DFT results

## Pd in place of one Mo atom 4.0 Å below the stepped Mo(321) surface
rev-vdW-DF2 results
remark: this method missed its lab check on pure metals
formation energy of substitutional Pd on the Mo site (referenced to the elemental solids): 0.79 eV

## Pt [Fm-3m], O in an interstitial site at the coherent twin boundary with (111) twin plane
PBEsol on r2SCAN geometries results
remark: not checked against measurements
defect–fault interaction energy at the energetically preferred fault site, negative if attractive: -0.229 eV

## bare Cu(100) surface, ordered monolayer of the thiol C11H22S (R-SH → RS* + ½ H2, R = undec-10-enyl), molecular coverage 5.26 nm⁻², 2 per periodic cell
rev-vdW-DF2 results
remark: this kind of calculation missed its lab check; without the metal adatoms that real thiolates bind; such changes were mostly too negative
work function shift relative to the uncoated surface: -1.43 eV

## single Cr adatom on free-standing pristine monolayer 1H-MoS2 under 6% biaxial tensile strain, at its landing site
r2SCAN+rVV10 results
electrons lost by Cr according to Bader charge analysis: 0.98 e
closest Cr–S distance: 2.39 angstrom
closest Cr–Mo distance: 2.81 angstrom

## free-standing (011) slab of polar orthorhombic (Pca21) Hf0.5Zr0.5O2 with 8 cation layers, c as the polar axis, Hf layers alternating with Zr layers, each surface carrying 1 adsorbed H2O per 37 Å²
LDA on r2SCAN+rVV10 geometries results
remark: the same calculation in r2SCAN+rVV10 missed its lab check; includes the effect of the field from its faces' net charge; the bare film is only metastable; it may have no barrier to the lower form; only metastable
adsorption energy per H2O relative to the bare film (negative if favorable): -2.143 eV

## reaction SiH3N(CH3)2* → SiH2N(CH3)2* + H* on Si-terminated PtSi(011) (axes b < a < c) precovered with 3.8 PF3 per nm², in-plane cell area 1.58 nm²
rev-vdW-DF2 results
remark: this method missed its lab check on clean surfaces' barriers; the layer rearranges into a lower form than its reference; counts from the reactant's rearranged layer
intrinsic activation energy of the surface step, from the adsorbed reactant: 0.83 eV

## bixbyite In2O3 [Ia-3], C on O's site, net spin 1 μB at charge +5 and 0 μB at charge +4, in a metastable form at charge +4
HSE06 hybrid DFT results
remark: it has rearranged away from the named sites; one charge is never the lowest (negative U); the same atoms are lower as another defect; an unsure charge correction; the host also self-traps holes; such values missed their lab check
FWHM at 0 K of the luminescence from hole capture by a centre of charge +4: 0.40 eV

## A-type La2O3, O_i-Y_La pair, lowest formation energy configuration for each q
r2SCAN meta-GGA results
remark: not checked against measurements
relaxation volume of the defect with charge 0: 7.0 Å^3
rate of change of formation energy with (001) in-plane biaxial tensile strain at charge 0: -10 meV/%
dE_f/dε for uniaxial stress ∥ [100] (ε > 0 in tension, q = 0, min. over orientations): -38 meV/%
strain derivative of the defect formation energy for uniaxial stress along [100] (tensile strain positive), charge state 0, maximum over defect orientations: 18 meV/%

## reaction (EtCp)* → cyclo[C(CHCH3)CHCHCHCH]* + H* on Al-terminated Ni2Al3(10-11)
RPBE//rev-vdW-DF2 results
intrinsic activation energy of the surface step, from the adsorbed reactant: 1.13 eV

## fluorinated monoclinic HfO2(001), with 7.6 bridging F per nm², C atom (bonded to O and Mo; one of 6 alike) of intact adsorbed Mo(CO)6, coverage 0.95 per nm²
r2SCAN ΔSCF on r2SCAN+rVV10 geometries results
remark: not checked against measurements; one of several forms of this termination; the surface is metastable, as it has a lower form
C 1s CLS relative to the C bonded to O and Mo in gas-phase molybdenum hexacarbonyl: 0.18 eV
initial-state part of the C 1s shift (relative to C bonded to O and Mo in gaseous hexacarbonylmolybdenum): 1.03 eV
final-state (screening) part of the C 1s shift (relative to C bonded to O and Mo in gaseous hexacarbonylmolybdenum): -0.85 eV

## a-InZnO (In:Zn = 5:1), 14 O atoms (those within 4 Å of the defect) at an O vacancy holding one H (charge -1; as H on metal; the missing O was bonded to 4 In; nearest metals In at 2.0 Å, In at 2.2 Å, In at 2.3 Å, In at 2.4 Å and Zn at 3.3 Å)
r2SCAN meta-GGA results
remark: not checked against measurements; a learned potential made the glass; it may ionize in a larger cell; metals trap two of the electrons, and in HSE06 such forms are almost never as stable as charge +1; without the cell's charged background, about 0.2 eV higher per unit of positive charge
mean initial-state chemical shift in O 1s binding energy with respect to the same sites in the defect-free host: -0.01 eV

## amorphous InGaZnO4 with 6.9 OH per nm², band of the antisymmetric W-F stretch of F bonded to W (mixed with the W-O stretch of OH bonded to Ga and W; the lower in wavenumber of 2 such; one mode per cell) at the reacting site before the step O-WF5* + H2O → O-WF4(OH)* + HF (earlier: WF6 binds at O-H and loses F as HF), 1.2 nm² cell
DFT (PBEsol) results
remark: such values missed their lab check in r2SCAN+rVV10; one small patch, and a learned potential made the glass; less sure, as it couples to atoms that were held
harmonic frequency: 529 1/cm